DFT results

At the GGA-PBEsol level, Cd$_5$SSe$_3$Te (space group R3m, rhombohedral) shows a volume per atom of 29 Å^3/atom. At the rev-vdW-DF2 level, YBaSe$_2$F (space group P4/mmm, tetragonal) (-1% biaxial strain in the (001) plane) shows a volume per atom of 27 Å^3/atom. At the BEEF-vdW level, Pt7Ni2 (space group P-31m) (at 5 GPa) shows a volume per atom of 15 Å^3/atom. According to r2SCAN+SOC, Rh$_2$MoSi (space group P4/mmm, tetragonal) has a volume per atom of 14 Å^3/atom. According to r2SCAN+SOC, ordered Sr$_{0.5}$Ca$_{0.5}$F$_2$ (space group Cmmm, orthorhombic) has a volume per atom of 18 Å^3/atom. At the GGA-PBEsol level, Hg$_2$AgBSe$_4$ (space group Pmn2$_1$, orthorhombic) shows a volume per atom of 23 Å^3/atom. According to SCAN+rVV10, CdMgSSe (space group Pmc2$_1$, orthorhombic) has a volume per atom of 25 Å^3/atom. At the HSE06 level, In2B2N2SbAs (space group Cm) shows a volume per atom of 16 Å^3/atom. At the GGA-PBEsol level, ordered MgSe$_{0.5}$S$_{0.5}$ (space group P3m1, trigonal) (4 + 4 superlattice) shows a volume per atom of 24 Å^3/atom. According to GGA-PBEsol, In$_2$AgCuSe$_4$ (space group I$\bar{4}$, tetragonal) has a volume per atom of 26 Å^3/atom. At the optB88-vdW level, WSTe (space group R3m) (-0.5% biaxial strain in the (0001) plane) shows a volume per atom of 22 Å^3/atom. At the OFR2 level, NbNa$_3$S$_2$Se$_2$ (space group Fmm2, orthorhombic) shows a volume per atom of 23 Å^3/atom. At the PET-OMAD-S (machine-learned potential) level, W2TaSi6 (space group Fmmm) shows a volume per atom of 14 Å^3/atom. At the PET-OMat-S (machine-learned potential) level, SnZnCu$_2$SeTe$_3$ (space group Cm, monoclinic) (+2% biaxial strain in the (001) plane) shows a volume per atom of 28 Å^3/atom. At the HSE06 level, Zn$_4$HgSeTe$_4$ (space group Cm, monoclinic) (+1.5% biaxial strain in the (001) plane) shows a volume per atom of 29 Å^3/atom. At the PET-OMat-S (machine-learned potential) level, SbAl$_3$P$_4$ (space group P3m1, trigonal) shows a volume per atom of 23 Å^3/atom.